First-principles data

FMn2N [R-3m, no. 166]; MACE-MPA-0 (machine-learned potential) (remark: not the ground state; without LO-TO splitting); highest phonon wavenumber at q = 0 (without LO–TO splitting): 510 1/cm
wurtzite CSi; MS2 (remark: doubtful: it includes the strain energy of another functional's geometry); total energy with respect to the Cm structure: -928.0 meV atom⁻¹
Li2MgMnPd4 [R-3m, no. 166]; PBE (remark: doubtful: it includes the strain energy of another functional's geometry); formation energy from the elements: -0.50 eV per atom
Br2Ti, nanosheet, uniaxial strain of -1.2% parallel to the shortest primitive vector; PBEsol+SOC; VBM depth below vacuum: 4.43 eV